{"compound": "cubic C(100) with a SrO(100) overlayer", "method": "r²SCAN+rVV10 with HSE06 band edges", "valence band step from the substrate to the film [eV]": 0.64, "conduction band step from the substrate to the film [eV]": 0.11}
{"compound": "film of ZnTiO₃(101̄4) on InP(110)", "method": "r²SCAN+rVV10", "ideal work of separation [J m-2]": 0.38, "shortest distance across the interface [Å]": 1.68, "potential step due to the interface dipole [eV]": 0.43}
{"compound": "film of YF₃(010) on La₂Zr₂O₇(110)", "method": "r²SCAN+rVV10", "ideal work of separation [J m-2]": 0.74, "shortest distance across the interface [Å]": 2.19, "potential step due to the interface dipole [eV]": 1.00}
{"compound": "a-HfO₂ with a crystalline CuNi metal gate, with 7 O/nm² at the interface", "method": "DFT (r2SCAN)", "remark": "a learned potential made the glass; this method failed its lab check", "effective gate work function φ_m,eff [eV]": 6.230}